DFT results

Calculations on gaseous Ir(OOH)(CO)3 with ωB97X-D3(BJ) yield a magnitude of the dipole moment of 1.00 D. Calculations on gaseous Eu(C2H12B2N)3(thf) (C2H12B2N has SMILES [BH3-][N+]([BH3-])(C)C) (from the crystal with space group Pca21, 8 formula units per primitive cell, an ordered model of a disordered crystal) with rev-vdW-DF2 yield a dipole moment magnitude of 4.23 D, a Eu-O bond length (avg.) of 2.501 Å and a Eu-B bond length (avg.) of 2.810 Å. Calculations on gaseous TeH(NEt2) (name: (diethylamido)hydridotellurium) with ωB97M-V without VV10//ωB97X-D3(BJ) yield a permanent electric dipole moment of 1.04 D. With ωB97X-D3(BJ), we obtain for gaseous RhH2(hfac)(CO)2 (hfac: hexafluoroacetylacetonate) a magnitude of the dipole moment of 2.42 D. Calculations on gaseous Ga(NH2)3 with ωB97X-D3(BJ) yield a magnitude of the dipole moment of 0.43 D. With ωB97X-D3(BJ), we obtain for gaseous GeH3OH a magnitude of the dipole moment of 1.53 D. Calculations on gaseous Ru(NH2NH)(OH)F4 with ωB97X-D3(BJ) (remark: spin-contaminated) yield a magnitude of the dipole moment of 7.23 D. With ωB97M-V without VV10//ωB97X-D3(BJ), we obtain for gaseous TiPh(OMe)3 (name: trimethoxo(phenyl)titanium) a permanent electric dipole moment of 1.89 D. Calculations on gaseous Ru(CH3CH2O)Cp with ωB97X-D3(BJ) yield a magnitude of the dipole moment of 1.27 D. Calculations on gaseous Fe(C17H29)(P5) (C17H29 has SMILES CC(C)(C)c1cc(C(C)(C)C)[c-](C(C)(C)C)c1) (from the crystal with space group P21/c, 4 formula units per primitive cell) with rev-vdW-DF2 yield a dipole moment magnitude of 4.51 D, a Fe-P bond length (avg.) of 2.377 Å and a Fe-C bond length (avg.) of 2.096 Å. Calculations on gaseous Cr(C10H16Si)(CO)3 (C10H16Si has SMILES Cc1ccc([Si](C)(C)C)cc1) (from the crystal with space group P21/c, 4 formula units per primitive cell) with rev-vdW-DF2 yield a dipole moment magnitude of 5.94 D and a Cr-C bond length (avg.) of 2.085 Å. Calculations on gaseous ZnC14H28N2S4, the monomer of Zn2(C7H14NS2)4 (C7H14NS2 has SMILES CCCCN(CC)C(=S)[S-]) (from the crystal with space group Pbca, 4 formula units per primitive cell, an ordered model of a disordered crystal) with rev-vdW-DF2 yield a dipole moment magnitude of 0.32 D. Calculations on gaseous Si(CH2CH3)(OCH3)3 with ωB97X-D3(BJ) yield a magnitude of the dipole moment of 1.18 D.